Calculated properties

According to ωB97X-D3(BJ), the vapor-phase conversion of WCl₆ and Si₂H₆ into WHCl₅ and SiH₃SiH₂Cl by exchange of ligands has a bond length r(W–Cl) (reactant 1, reacting bond) of 2.27 Å, a MBO(W–Cl) for the reacting bond in the first reactant of 1.17, a first reactant's Hirshfeld charge on tungsten of 0.57 e, a length of the reacting Si–H bond in the second reactant of 1.49 Å, a Si–H Mayer bond order in the second reactant (reacting bond) of 0.95 and a Hirshfeld charge of the reacting Si atom in the second reactant of 0.2 e.